{"compound": "amorphous SiO2 with 4.1×10¹⁴ OH/cm²", "system": "reaction O-H* + RuCp2 → O-Ru(C5H5)* + CpH (RuCp2 = bis(cyclopentadienyl)ruthenium) at a full inhibitor layer of acetic acid (bound by AcOH + OH* → C2H3O2* + H2O; 3.4 per nm²), less one molecule per cell,, lateral cell area: 1.45 nm²", "method": "HSE06-D3(BJ)//r2SCAN+rVV10", "remark": "not checked against measurements; one patch of a glass that a learned potential made; the slab has a lower form", "ΔETS (vs. separated reactants) [eV]": 1.78, "activation barrier from the adsorbed state [eV]": 2.47, "shift of the transition-state energy by the inhibitor, inhibited less uninhibited surface, each at its best site [eV]": 1.01, "E(adsorbed products) − E(separated reactants) [eV]": 0.86, "net reaction energy with reactants and products at infinite separation [eV]": 2.00}